At the r²SCAN+D4 level, C5H5FBrN in P21/m shows a lowest q = 0 optical phonon frequency ν_opt (minus sign if imaginary) of 38.71 cm-1, an average electronic part of the relative permittivity of 2.828 and a direction-averaged n(0) of 1.682.
According to hybrid DFT (HSE06), CsNpCuS3 in Cmcm (+3% strain applied along the [010] axis) has a highest spin moment of any atom of 2.897 Bohr magnetons.
According to DFT-LDA, AgCuPS4 in I-4 (+1.5% biaxial (001) strain at constant perpendicular cell length) (remark: doubtful: the average over energy may be far from the value at the Fermi level itself, and can even change the other way) has a DOS near E_F (about ±0.2 eV) of 0.619 states/eV per atom.
According to DFT (r2SCAN), PdPtGe in P63mc has a mean atomic volume of 16.0 A^3/atom.
According to PET-MAD-S 1.6 (machine-learned potential), InAl2GaAs2Bi2 in Cm has a bulk modulus of 51 GPa.
According to DFT (r2SCAN), SrFe2Se6 in P-31m (pressurized to 1.5 GPa) (remark: doubtful: it relaxed to a cell whose proportions differ from the given one's by over 8%) has a magnetization M of 0.53 μB per atom.
According to rev-vdW-DF2, SiCl4 in I-43m (pressurized to 1 GPa) has a hole eff. mass (directional harmonic avg.) of 1.634 m_e and a median photon energy hν for optical transitions of 9.805 eV.
At the DFT (r2SCAN) level, Y2Cr2Si3 in C2/m shows an E_form of -0.21 eV/atom.
At the rev-vdW-DF2 level, SbP3Se6 in P21/m shows an E_form of -0.04 eV/atom.
At the DFT (r2SCAN) level, Hf3TiTa4Si4 in Amm2 (-3% strain along [010], no Poisson relaxation) shows a DOS near E_F (about ±0.4 eV) of 0.449 states/eV per atom and an axial stress under uniaxial loading (tensile positive) of -12.64 GPa.
According to HSE06+BSE, wolframite InTaO4 (+0.5% isotropic strain within the (001) plane) has a binding energy of the lowest Q = 0 exciton of 0.538 eV, an E_opt (first bright exciton) of 4.977 eV and a BSE refractive index at 589 nm of 2.236.
According to DFT (PBEsol), NpSbS in P4/nmm has a lowest q = 0 optical phonon frequency ν_opt (minus sign if imaginary) of 68.12 cm-1.